[rev-vdW-DF2] C2H2 adsorbed on N-precovered Rh(111) with 4.0 N atoms per nm², 1.01 nm² cell: minimum adsorbate–surface C–Rh distance = 2.00 Å, d_C–H of the adsorbed species = 1.10 Å, C–C bond distance in the adsorbate = 1.38 Å
[rev-vdW-DF2] cyclo-CCCHCHCH/RhAl(110) (Al/Rh termination): minimum adsorbate–surface C–Rh distance = 2.12 Å, minimum adsorbate–surface C–Al distance = 2.15 Å, maximum C-C bond length within the adsorbate = 1.52 Å, d_C–H of the adsorbed species = 1.09 Å